DFT results

am-InGaZnO4, O atom (bonded to 1 In and 3 Zn at 1.87 to 2.20 Å), quenched structure 2, no defects by r²SCAN with semicore states (remark: such values missed their lab check; a learned potential made the glass) -> nuclear quadrupole coupling constant C_Q of ¹⁷O -2.57 MHz